First-principles data

Task: estimate the r²SCAN result for the Sn<sub>Zn</sub> (q = 0) defect (6-fold site) in SnZn<sub>4</sub>GeO<sub>8</sub> (#12) (28-atom cell, μ<sub>i</sub> = μ<sub>i</sub>(pure element)).
Answer: formation enthalpy 3.21 eV

Task: estimate the PET-OMat-S (machine-learned potential) result for the V<sub>Ba</sub> (q = 0) defect in Cu<sub>2</sub>BaP<sub>2</sub> (#129) (30-atom cell, μ<sub>i</sub> = μ<sub>i</sub>(pure element)).
Answer: formation enthalpy 3.54 eV

Q: What does GGA-PBEsol give for a neutral Pt interstitial in Ba6PtAu2Zn (R3) (30-atom cell, from the pure elements)?
A: The formation enthalpy is -1.26 eV.

Task: estimate the TM result for the Mo<sub>Cr</sub> (q = 0) defect in Cr<sub>2</sub>Mo (#227) (Mo-rich limit, 24-atom supercell).
Answer: formation enthalpy 0.85 eV

Q: What does r²SCAN give for a neutral Zn vacancy (site 1 of 5) in HgZn5Se6 (P1) (24-atom cell, from the pure elements)?
A: The formation enthalpy is 3.52 eV.

Q: What does GGA-PBEsol give for the Al<sub>Si</sub> (q = 0) defect in Al<sub>2</sub>ScSi (#119) (36-atom cell, μ<sub>i</sub> = μ<sub>i</sub>(pure element))?
A: The formation enthalpy is 0.28 eV.

Q: What does HSE give for the V<sub>Sn</sub> (q = 0) defect (site 1 of 2) in ordered Sn<sub>0.75</sub>Si<sub>0.25</sub>O<sub>2</sub> (#71) (36-atom cell, μ<sub>i</sub> = μ<sub>i</sub>(pure element)) (remark: doubtful: it includes the strain energy of another functional's geometry)?
A: The formation enthalpy is 12.97 eV.

Q: What does PET-OMat-S (machine-learned potential) give for the V<sub>Ge</sub> (q = 0) defect (site 4 of 6) in ordered Sn<sub>0.25</sub>Ge<sub>0.75</sub> (#160) (Ge-rich limit, 32-atom supercell)?
A: The formation enthalpy is 2.26 eV.

Task: estimate the GGA-PBEsol result for the V<sub>Zr</sub> (q = 0) defect (13-fold site) in RuZr<sub>6</sub>Te<sub>2</sub> (#157) (27-atom cell, μ<sub>i</sub> = μ<sub>i</sub>(pure element)).
Answer: formation enthalpy 1.90 eV

Q: What does vdW-DF2 give for a neutral C interstitial in Sn2Ge5C (Pm) (32-atom cell, from the pure elements) (remark: doubtful: it includes the strain energy of another functional's geometry)?
A: The formation enthalpy is 1.96 eV.

Task: estimate the r²SCAN result for the V<sub>In</sub> (q = 0) defect (next to 3 S and 3 Te) in In<sub>2</sub>GeSTe<sub>2</sub> (#156) (24-atom cell, μ<sub>i</sub> = μ<sub>i</sub>(pure element)).
Answer: formation enthalpy 0.22 eV

Task: estimate the r²SCAN result for a neutral O vacancy in Sc3ZnO (P63/m) (30-atom cell, from the pure elements).
Answer: formation enthalpy 6.40 eV